Computed values

r²SCAN run on SrPt2InSn (space group P4/nmm) finished: In quadrupolar coupling constant CQ (absolute value) = 36.8 MHz, position of the highest-frequency peak in the indium NQR spectrum = 6.14 MHz, EFG Vzz (Sn) = -3.18 ×10²¹ V/m², ηQ(Sn) = 0.00